Computed values

| formula | symmetry | functional | result |
|---|---|---|---|
| hexagonal LaMn3Ge2 | P6_3/mmc | r2SCAN | shear elastic modulus 33.8 GPa; elastic modulus (E) 87.9 GPa; Poisson ratio 0.30; theoretical density 6.46 g/cm^3; hydrostatic bulk modulus 73.6 GPa; elastic anisotropy index Aᵁ 0.60 |
| tetragonal Ba2Pd4Ga3Ge | P-4m2 | r2SCAN | Ge quadrupolar coupling magnitude 34.0 MHz; highest nuclear quadrupole resonance frequency of germanium 5.67 MHz |